First-principles data

Calculations on SrGaTaS5 (C2/c) with GGA-PBEsol (remark: without LO-TO splitting) yield a highest phonon wavenumber at q = 0 (without LO–TO splitting) of 466 cm⁻¹.
With BLYP, we obtain for Cu2InAuSn2 (P-4m2, No. 115) an enthalpy of formation of 0.01 eV atom⁻¹.